(110) twin boundary in MnP-type NiSi / r²SCAN (remark: not checked against measurements) / work of separation: 3.24 J/m²
the Σ49 (853)[-111] symmetric tilt grain boundary in diamond-cubic Si / HSE (remark: not checked against measurements; a lower structure may exist; may not be converged; the cut leaves faces that lie above the crystal's plain ones; may depend on the cell's size) / work of separation: 2.57 J/m²
Σ13 (001) twist grain boundary in fcc Ir / RPBE (remark: not checked against measurements) / work of separation: 4.02 J/m²
Σ67 (776)[1-10] symmetric tilt grain boundary in bcc Ta / GGA-PBEsol (remark: not checked against measurements; may depend on the cell's size) / work of separation: 4.49 J/m²
the Σ99 (771)[1-10] symmetric tilt grain boundary in rock-salt TiN / RPBE (remark: not checked against measurements; a lower structure may exist) / work of separation: 2.06 J/m²
(303̄5) twin boundary in WC-type MoP / GGA-PBEsol (remark: not checked against measurements) / work of separation: 3.91 J/m²
the bcc W(110) / 12.3 N atoms per nm² / bcc W(110) junction, listed from the bottom up, close-packed rows parallel / RPBE (remark: the same calculation in r2SCAN missed its lab check; an idealized interface) / work of separation (at the weakest cut): 2.36 J/m²
the Σ67 (776)[1-10] symmetric tilt grain boundary in bcc Mo / r²SCAN (remark: not checked against measurements) / work of separation: 4.36 J/m²
Σ41 (443)[1-10] symmetric tilt grain boundary in fcc Cu / GGA-PBEsol (remark: not checked against measurements; a lower structure may exist; may depend on the cell's size) / work of separation: 2.91 J/m²
symmetrical Σ3 (112) tilt boundary about [11̄0] in fcc gold / RPBE (remark: not checked against measurements) / work of separation: 1.06 J/m²
the Σ59 (553)[1-10] symmetric tilt grain boundary in CsCl-type IrAl / GGA-PBEsol (remark: not checked against measurements) / work of separation: 3.62 J/m²
the Σ61 (954)[-111] symmetric tilt grain boundary in fcc Rh / r²SCAN (remark: not checked against measurements) / work of separation: 3.94 J/m²